[sX-LDA] NaGeO6I in P312, trigonal: volume = 12 Å³ per atom
[PET-OMat-S (machine-learned potential)] Mg3ZnSe4 in R-3m, rhombohedral, at 7.5 GPa: volume = 19 Å³ per atom
[PET-OMat-S (machine-learned potential)] Nb3W2Mo in P2/m, +1.5% uniaxial strain along [001]: lowest optical phonon at the zone centre (negative if imaginary) = 101.3 cm⁻¹
[r2SCAN] anduoite (ruthenium diarsenide), +1% uniaxial strain along [001] (remark: without LO-TO splitting): highest zone-center phonon = 302 cm⁻¹